First-principles data

| compound | symmetry | case | theory | remark | result |
|---|---|---|---|---|---|
| clean Si(111)-2×2 with adatoms | - | band of the rock of SiH3 bonded to Si (4 modes per cell) at the reacting site after the step Si2H6(g) → SiH3* + SiH3* (at an adatom and the nearest rest atom (bare Si and bare Si)), supercell cross-section 1.5 nm² | PBEsol | the product may have lower forms | ω_harm (intensity-weighted mean) 467 cm⁻¹ |
| alpha-quartz SiO2 | - | O-site C, charge +2, C1 symmetry, local vibrational mode: the only one found about its light atoms, mainly a stretch of O-C | r²SCAN | its lab check passed, but had no case like this; further local modes may be missing | harmonic frequency ω 1480 cm⁻¹; ω_harm (¹²C → ¹³C at the defect's C) 1447 cm⁻¹; ω_harm (¹⁶O→¹⁸O, one O at 1.27 Å from defect C) 1448 cm⁻¹ |
| clean Si0.5Ge0.5(001)-2×1 | - | band of the Si-H stretch of SiH bonded to two Ge and Si (one mode per cell) at the reacting site after the step SiH2Cl2(g) → SiHCl2* + H* (at the two atoms of one dimer (bare Si and bare Si)), supercell cross-section 2.5 nm² | rev-vdW-DF2 | the product may have lower forms | harmonic frequency ω 2077 cm⁻¹ |
| alpha-Al2O3 | R-3c | Al-site C complexed with an O self-interstitial, charge +1, C1 symmetry, local vibrational mode: the 2nd highest of 4, shared by the defect's C and O | HSE06 at r²SCAN's lattice | its lab check passed, but had no case like this | harmonic frequency ω 1160 cm⁻¹ |
| hydroxylated (-111) face of monoclinic-phase HfO2 with singly coordinated OH at 2.3 nm⁻² and bridging OH at 2.3 nm⁻² | - | band of the O-H stretch of OH bonded to Hf (one mode per cell) at the reacting site after the step Mo(CO)6 → Mo(CO)5* + CO, supercell cross-section 1.3 nm² | PBEsol | such values missed their lab check in r2SCAN+rVV10; the product may have lower forms | harmonic frequency ω 3697 cm⁻¹ |
| β-Si3N4(0001) surface terminated with 6.0 NH2 and 6.0 NH per nm² | - | band of the twist of NH2 bonded to Hf and Si (mixed with the rock of NH2 bonded to Hf and Si; the lower in wavenumber of 2 such; one mode per cell) at the reacting site after the step N-HfCl3* + NH3 → N-HfCl2(NH2)* + HCl (earlier: HfCl4 binds at N-H and loses Cl as HCl), supercell cross-section 1.5 nm² | r²SCAN+rVV10 | such values missed their lab check in r2SCAN+rVV10; the product may have lower forms | harmonic frequency ω 943 cm⁻¹ |